DFT results

Li2MgCdBiSb (Pmm2) | r2SCAN+D3(BJ) | energy of mixing from Li2MgCdBi2 and Li2MgCdSb2 in the P-4m2 structure 2.396 meV/atom